Computed values

bridgmanite (MgSiO3) (Pnma), (100) surface, 4.9 Å film
functional: GGA-PBEsol
computed band gap: 3.3 eV
experimental value: bulk MgSiO3 (enstatite, Pbca): band gap 8.8 eV (300 K, normal-incidence specular reflectance)

rocksalt AgBr (Fm-3m), V_{Br}⁰, 32-atom host supercell, Ag-rich regime
functional: r²SCAN
formation energy: 1.1 eV

ordered Ga0.75Al0.25As (P1), V_{Al}⁰, biaxially strained by +1% in the (001) plane ({311} in cubic notation), cell of 32 atoms
functional: PW91
computed widest gap near the Fermi level: 0.577 eV
computed gap between filled and empty levels: 0.000 eV
experimental value: Ga0.75Al0.25As (alloy, F-43m): band gap 1.81 eV (film, 300 K, direct, reflectivity)

N3TiZr2(001) (Immm), 18.9 Å thick film
functional: DFT-LDA
work function: 3.2 eV

N3Ti2Zr (Immm)
functional: PET-OMat-S (machine-learned potential)
volume: 11 Å³/atom

alpha-Cl3Ti, 2D slab, layer number N = 1
functional: rev-vdW-DF2
cleavage energy: 0.2 J/m2

HfSi8Ti6Zr (Cmmm)
functional: GGA-PBEsol
density of states within about 0.4 eV of the Fermi level: 0.577 states/eV per atom

CuPt-type In0.5Ga0.5P(11-20), 8.0 Å thick film
functional: r²SCAN
ionization potential: 5.6 eV